1. dried a-SiO$_{2}$ with strained, exposed Si atoms and 1.4 free OH groups per nm², C atom (in C4H10Al; bonded to 2 H, C and Al; one of 2 alike) of reacted AlEt3 (split into C4H10Al (on O) and C2H5 (on Si)), at a coverage of 0.69/nm²: HSE06 ΔSCF on r2SCAN+rVV10 geometries (remark: not checked against measurements; one small patch, and a learned potential made the glass; the surface is metastable, as it has a lower form; other products may be lower) core-level C 1s binding-energy shift (relative to C bonded to 2 H, C and Al in gaseous AlEt3) -0.18 eV
2. epitaxial W strained to the in-plane lattice of Au(100): r2SCAN+rVV10 biaxial misfit strain (positive if stretched) (against its own bcc (100)) -8.3 %, biaxial misfit strain (positive if stretched) (against fcc (100) at the same volume per atom) 2.9 %
3. a 5-atom Cu cluster on bare TiN(111), ending in Ti, lowest form found, unreacted with the surface: r2SCAN+rVV10 (remark: this method missed its lab check; a larger cell may hold a lower, longer shape; the slab's magnetism may be an artefact) binding energy per atom against isolated adatoms (positive if bound) 0.29 eV, energy per atom relative to the bulk metal 0.03 eV, binding energy per atom against free atoms (positive if bound) 4.10 eV, energy to split into adsorbed clusters of 3 and 2 atoms 0.43 eV
4. pseudomorphic Si$_{0.5}$Ge$_{0.5}$(001)-2×1 on the Si lattice (−2.0% strain), with co-adsorbed H on sites surrounding the reaction site, reaction SiH2Cl2(g) → SiH2Cl* + Cl* (dissociative adsorption) at the two atoms of one dimer (bare Si and bare Si), cell cross-section 2.36 nm² parallel to the surface: transition-state theory on r2SCAN+rVV10 (remark: this method missed its lab check on barriers; one random arrangement of the alloy) log10 of the rate constant of crossing the barrier in s⁻¹ (from the adsorbed state, 800 °C) 11.4, log10 of the rate constant of crossing the barrier in s⁻¹ (from the adsorbed state, 1000 °C) 11.5
5. single Cu adatom on H-terminated Si(111) (one H per surface Si atom): transition-state theory on PBEsol with r2SCAN+rVV10's prefactor (remark: the same calculation in r2SCAN+rVV10 missed its lab check on barriers; the adatom is metastable, as it's lower once it enters or rearranges the surface; only a scale, as the barrier is under 3 kT) rate per path of hopping in the easiest direction (250 °C) 1.4e+11 s⁻¹, rate per path of hopping in the easiest direction (400 °C) 2.8e+11 s⁻¹
6. amorphous In-Zn mixed oxide with a molar In-to-Zn ratio of 1:2, Zn atom (neighbours O at 1.89, 1.94 and 1.98 Å; nearest metal Zn at 2.72 Å; 1.92 Å from the defect) with the most spin in its sphere at an O vacancy (charge +1; the missing O was bonded to 4 Zn; nearest metals Zn at 1.9 Å, Zn at 1.9 Å, Zn at 2.0 Å, Zn at 2.4 Å and Zn at 3.4 Å): DFT (r2SCAN) (remark: not checked against measurements; a learned potential made the glass; it may ionize in a larger cell; the isotropic part lacks core polarization; this form is never the stable one in HSE06) isotropic ⁶⁷Zn hyperfine coupling 112 MHz, principal ⁶⁷Zn hyperfine value (smallest in size) 104 MHz, principal ⁶⁷Zn hyperfine value (middle in size) 108 MHz, principal ⁶⁷Zn hyperfine value (largest in size) 125 MHz
7. bct indium metal, r²SCAN geometry: LAK mean Fermi velocity 17.5 ×10⁵ m/s
8. gaseous WO(OMe), name: methoxooxotungsten: B2GP-PLYP-D3(BJ)//ωB97X-D3(BJ) (remark: not checked against measurements; a ground state's spin is unsure) adiabatic ionization energy 7.56 eV, adiabatic electron affinity 1.39 eV, anion vertical detachment energy 1.47 eV